- Zr2PdZn2 (P4/mbm): DFT (r2SCAN) field gradient Vzz (Zr) -8.73 ×10²¹ V/m², field gradient's asymmetry (Zr) 0.67, quadrupole coupling size (Zr) 37.1 MHz, highest NQR line (Zr) 10.4 MHz, field gradient Vzz (Pd) 10.5 ×10²¹ V/m², field gradient's asymmetry (Pd) 0.00
- Zr2WIn (P4/mmm): DFT (r2SCAN) field gradient Vzz (In) -2.89 ×10²¹ V/m², field gradient's asymmetry (In) 0.00, quadrupole coupling size (In) 53.9 MHz, highest NQR line (In) 8.99 MHz
- Na3LiI4 (Cmmm): r2SCAN+rVV10 field gradient Vzz (Li) 0.00 ×10²¹ V/m²
- Sr2Ga2Si (C2/m): DFT (r2SCAN) field gradient Vzz (Si) -1.92 ×10²¹ V/m², field gradient's asymmetry (Si) 0.05